Calculated properties

Task: estimate the DFT-PBEsol result for a FeB-type HfSi(010) slab (d_slab = 5.6 Å).
Answer: E_vac − EF 3.88 eV

Task: estimate the DFT-PBEsol result for the (110) surface of CoPtAgAl (F-43m) (6.4 Å film).
Answer: E_vac − EF 4.89 eV

Task: estimate the DFT (LDA) result for a monoclinic CoGe(100) slab (d_slab = 11.3 Å).
Answer: E_vac − EF 4.79 eV

Task: estimate the r2SCAN+rVV10 result for a VTaH(010) slab (Fdd2) (d_slab = 9.1 Å).
Answer: E_vac − EF 4.54 eV

Q: What does DFT-r2SCAN give for an Al2CoMn(110) slab (P4/mmm) (d_slab = 4.0 Å) (remark: doubtful)?
A: The E_vac − EF is 4.68 eV.

Task: estimate the DFT-PBE result for a (001) film of TaC (about 9 Å thick, with Zr for the outermost Ta).
Answer: E_vac − EF 2.89 eV

Task: estimate the DFT-PBEsol result for a PtTiSi2(100) slab (Pmn2_1) (d_slab = 7.1 Å).
Answer: E_vac − EF 4.46 eV

Task: estimate the DFT-PBE result for a Ru2VTa(110) slab (P4/mmm) (d_slab = 4.1 Å).
Answer: E_vac − EF 4.45 eV

Q: What does DFT (LDA) give for a freestanding sheet of ScGe2SbSe5 (P3m1) (2-layer-thick film) (remark: doubtful)?
A: The E_vac − EF is 6.45 eV.

Q: What does PBE+D3(BJ) give for a freestanding sheet of TiHfS2Se2 (Pm) (1-layer)?
A: The E_vac − EF is 5.37 eV.

Task: estimate the DFT (LDA) result for a freestanding sheet of ordered TiS0.5Se1.5 (remark: doubtful).
Answer: E_vac − EF 5.59 eV

Measurements on RuO2 (tetragonal, P42/mnm) find a work function of 5.2 eV.
Task: estimate the DFT-r2SCAN result for the (001) surface of RuO2 (P42/mnm) (6.2 Å film).
Answer: E_vac − EF 4.51 eV

Q: What does DFT-PBEsol give for a Nb2CN(110) slab (P4/mmm) (d_slab = 6.6 Å)?
A: The E_vac − EF is 3.48 eV.

Task: estimate the DFT-PBEsol result for the (100) surface of CuSe2 (Pnnm) (7.4 Å film).
Answer: E_vac − EF 5.00 eV

Task: estimate the DFT-PBE result for a CoNiO2(11-20) slab (R-3m) (d_slab = 4.2 Å).
Answer: E_vac − EF 4.48 eV

When the (111) surface of Ag (Fm-3m) is measured, the work function is 4.5 eV (single crystal, (111) face, 298 K, UPS secondary electron cutoff).
Task: estimate the DFT (LDA) result for the (111) surface of Ag (Fm-3m) (12.0 Å film).
Answer: E_vac − EF 4.94 eV